Sc2MgC [P3m1] / r2SCAN / average volume per atom: 19.4 Å^3/atom
Pt15TcS16 [C2/m] / r2SCANh / volumetric mass density: 10.69 g cm⁻³ / formation energy ΔE_cp relative to the most competing phases: 99 meV per atom
(101) LiTl11Pa4F32 surface [Imm2] / r2SCAN / E_surf: 0.14 J/m²
Ba2PtTiO6 [Fm-3m] / r2SCAN+rVV10 / average volume per atom: 12.8 Å^3/atom
nickel bismuthide (NiBi) [Cmcm] / PBEsol / average volume per atom: 18.3 Å^3/atom
anti-K2NiF4-type Sr4P2O / HSE06 / theoretical E_g^dir: 1.98 eV / theoretical E_gap with SO coupling: 1.89 eV
USbO5 [C2/c] / r2SCAN+U / E_f: -2.57 eV per atom
CsSc4Ir12Zn2Sn2 [Cmmm] / r2SCAN / magnetic moment per atom: 0.00 μB/atom
RbBa3Ir6O19 [P2_1], neutral V_{O}, O-rich / r2SCAN / formation energy E_f: 0.29 eV
BaLaNiPaO6 [Pc] / r2SCAN+U / shear modulus G: 46 GPa / Young's modulus E: 124 GPa
CuZnSc2GaO6 [P2/m] / r2SCAN / E_f: -2.59 eV per atom
Lu4Ni3Si3I [Pmm2] / r2SCAN / E_f: -0.78 eV per atom
(211) NbNi4As2 surface [P4_2/mnm], no spin / r2SCAN / work function: 4.73 eV
RhInSn2 [Cmce] / r2SCAN / magnetic moment per atom: 0.00 μB/atom
(110) TiAl2Si surface [I-4m2] / r2SCAN / work function: 4.04 eV
PbCd4Al12S21 [Fmm2] / r2SCAN / shear modulus G: 22 GPa / Young's modulus E: 55 GPa
LiTi4S8 [F-43m] / r2SCAN / bulk elastic modulus: 60 GPa
Sc2GaAlTe6 [Pmn2_1] / r2SCAN / average volume per atom: 32.8 Å^3/atom
Al3SbTe3 [P2_1] / r2SCAN+rVV10 / magnetic moment per atom: 0.00 μB/atom
yttrium oxyselenide (Y2O2Se) [I4/mmm] / r2SCAN+rVV10 / theoretical bandgap energy: 2.63 eV
(001) Mg2Ti3Pd19Au4 surface [C2/m], slab: large / r2SCAN / E_ad of H using r²SCAN: -0.37 eV / ΔE_OH* (r2SCAN): 0.87 eV / r²SCAN adsorption energy difference ΔE_H − ΔE_OH: -1.24 eV
(100) GeSi2O6 surface [Pnma], against: GaAs / r2SCAN / VBM depth below vacuum (semi-local functional): 8.88 eV / semilocal electron affinity χ = E_vac − E_C: 4.18 eV
CuIn3P2S2 [P-4m2] / DD-r2SCANH with spin-orbit coupling / theoretical bandgap energy: 0.89 eV
InSnNb2S4 [R-3m] / r2SCAN+rVV10 / E_f: -1.00 eV per atom